Computed values

InSrKCl6 in P-31c, No. 163 by r²SCAN+rVV10 => mean Bader charge (K) 0.87 e, mean Bader charge (Sr) 1.64 e, mean Bader charge (In) 1.76 e, mean Bader charge (Cl) -0.71 e
InYI6 in C2, No. 5 by r²SCAN+rVV10 => nearest neighbours (In–I) 2.93 Å, nearest neighbours (Y–I) 3.02 Å
MoBa2O5 in Pna21, No. 33 by r²SCAN => electron mass (along c) 2.5 m_e, electron mass (along b) 7.5 m_e, electron mass (along a) 7.5 m_e
Cu(PF6)F in Imma by HSE06 => sizes of the largest moments within atomic spheres (Cu) 0.82 μB
Ag8Al in I4/mmm by r²SCAN => calculated band gap 0.00 eV
Na3In2GaO6 in C2/m by r²SCAN => hole mass (along b) 2.3 m_e, hole mass (along a) 2.4 m_e, hole mass (normal to the ab plane) 21 m_e
In2BiCsI6 in R3, No. 146 by r²SCAN+rVV10 => quadrupole coupling size (Bi) 2.63 MHz, highest NQR line (Bi) 0.438 MHz
KNaPt(CN)4·3H2O in Cc by r²SCAN+rVV10 => quadrupole coupling size (Na) 2.04 MHz, highest NQR line (Na) 1.10 MHz
GaCu2HoSr2O7 in Ima2, No. 46 by r²SCAN shifted to the HSE06 gap (remark: 4f levels left out) => onset of direct absorption at 1 per μm 3.53 eV, calculated onset above band gap 0.73 eV, onset of direct absorption at 10 per μm 3.57 eV, direct absorption at 589 nm 0.00 per μm, efficiency of an ideal solar cell 0.5 μm thick by direct absorption 0.9 %
Ni2ScCaGe2 in P-3m1, No. 164 by r²SCAN => elastic constant (C11) 208 GPa, elastic constant (C12) 66.0 GPa, elastic constant (C13) 41.4 GPa, elastic constant (C33) 119 GPa, elastic constant (C44) 39.2 GPa, elastic constant (C14) 9.0 GPa
KMgCoH6 in P312 by r²SCAN => volume 11.5 Å³ per atom
AuPd3Sb6Te2 in R-3, No. 148 by r²SCAN => electrons per atom (filled shells, Sb 5p) 3.3, band centre from the Fermi level (filled shells, Sb 5p) -3.18 eV, electrons per atom (filled shells, Te 5s) 1.9, band centre from the Fermi level (filled shells, Te 5s) -11.99 eV, electrons per atom (filled shells, Te 5p) 4.0, band centre from the Fermi level (filled shells, Te 5p) -3.88 eV
In9Sr2Ba in R-3m, No. 166 by r²SCAN => mean Bader charge (Ba) 1.21 e, mean Bader charge (Sr) 1.30 e, mean Bader charge (In) -0.42 e
Zn4Pt3 in R-3m, No. 166 by r²SCAN => states at the Fermi level 0.33 per eV per atom
V2U2Cs4O13 in Pmmn, No. 59 by r²SCAN => electrons per atom (filled shells, V 3d) 3.0, band centre from the valence band top (filled shells, V 3d) -3.57 eV, electrons per atom (filled shells, O 2p) 4.7, band centre from the valence band top (filled shells, O 2p) -2.35 eV
MgHf2Zn3 in P4/mmm by r²SCAN => bulk modulus 92 GPa
ReHoBa2O6 in Fm-3m, No. 225 by r²SCAN => states at the Fermi level 0.41 per eV per atom
GaNiMg4 in C2/c, No. 15 by r²SCAN => field gradient Vzz (Ni) -4.47 ×10²¹ V/m², field gradient's asymmetry (Ni) 0.15, quadrupole coupling size (Ni) 17.5 MHz, highest NQR line (Ni) 8.79 MHz, field gradient Vzz (Ga) 3.42 ×10²¹ V/m², field gradient's asymmetry (Ga) 0.56
Rb2BiMoO8P in Ibca, No. 73 by r²SCAN => field gradient Vzz (Rb) -5.32 ×10²¹ V/m², field gradient's asymmetry (Rb) 0.53, quadrupole coupling size (Rb) 17.2 MHz, highest NQR line (Rb) 8.98 MHz, field gradient Vzz (Bi) 5.37 ×10²¹ V/m², field gradient's asymmetry (Bi) 0.80
CoPbK2Cl6 in P-1, No. 2 by r²SCAN+U+rVV10 => mean electron mass 18.00 electron masses
MgInIO6 in P-31c by r²SCAN shifted to the HSE06 gap => refractive index at long wavelengths 1.87, electronic permittivity 3.49, refractive index at 589 nm 1.90, birefringence at long wavelengths 0.056, birefringence at 589 nm 0.053, Abbe number 39
La2OBr3 in C2/m, No. 12 by r²SCAN+rVV10 => mean electron mass 5.30 electron masses
BiRb in P21/c, No. 14 by r²SCAN+rVV10 => mean Bader charge (Rb) 0.72 e, mean Bader charge (Bi) -0.72 e
HgCu2K3Cl9 in C2/m, No. 12 by r²SCAN+rVV10 => nearest neighbours (Cu–Cl) 2.34 Å, nearest neighbours (Hg–Cl) 2.58 Å, nearest neighbours (K–Cl) 3.39 Å
Ru2La2Ge2C in C2/m, No. 12 by r²SCAN => quadrupole coupling size (Ru) 22.0 MHz, highest NQR line (Ru) 5.86 MHz, field gradient Vzz (Ge) 9.58 ×10²¹ V/m², field gradient's asymmetry (Ge) 0.33, quadrupole coupling size (Ge) 45.4 MHz, highest NQR line (Ge) 7.50 MHz
ZrNaRbO3 in C2/c, No. 15 by r²SCAN => electrons per atom (filled shells, Rb 4p) 6.0, band centre from the valence band top (filled shells, Rb 4p) -9.50 eV, electrons per atom (filled shells, Zr 4d) 2.0, band centre from the valence band top (filled shells, Zr 4d) -2.10 eV, electrons per atom (filled shells, O 2p) 5.0, band centre from the valence band top (filled shells, O 2p) -1.23 eV
WCrRhIr in Pmmm by r²SCAN => electrons per atom (filled shells, Ir 5d) 7.9, band centre from the Fermi level (filled shells, Ir 5d) -3.71 eV
ZnGd2O4 in C2/m, No. 12 by r²SCAN shifted to the HSE06 gap => onset of direct absorption at 1 per μm 4.77 eV, calculated onset above band gap 0.19 eV, onset of direct absorption at 10 per μm 6.01 eV, direct absorption at 589 nm 0.00 per μm, efficiency of an ideal solar cell 0.5 μm thick by direct absorption 0.0 %
GaCuCa4 in I422, No. 97 by r²SCAN => shear modulus 13.6 GPa, Young's modulus 35.5 GPa, Poisson ratio 0.31, density 2.73 g/cm³, hydrostatic bulk modulus 30.6 GPa, universal anisotropy index 0.10
Be2Y2SiO7 in P-421m, No. 113 by r²SCAN => mean electron mass 0.78 electron masses
Zn5Ca6Si in Cmmm, No. 65 by r²SCAN => permittivity at 633 nm (ε1) -6.0, permittivity at 633 nm (ε2) 9.8
SnGa6Cu6 in Immm, No. 71 by r²SCAN => mean Bader charge (Cu) -0.16 e, mean Bader charge (Ga) 0.10 e, mean Bader charge (Sn) 0.37 e